DFT results

HSE06@PBE predicts that MoSeTe in #187 has a calculated band gap of 1.1 eV.

As measured, In0.5Ga0.5P (phase not stated) has a band gap of 1.83 eV (p-type layer in tandem cell). HSE06 hybrid DFT predicts that ordered In0.5Ga0.5P in #156 has a calculated band gap of 1.3 eV.

PBE0 predicts that CdPbS2 in #140 (lattice fixed to that of PbHgS2) has a calculated band gap of 1.1 eV.

B3LYP gives Bi2Ge2Te5 in #8 a calculated band gap of 0.6 eV.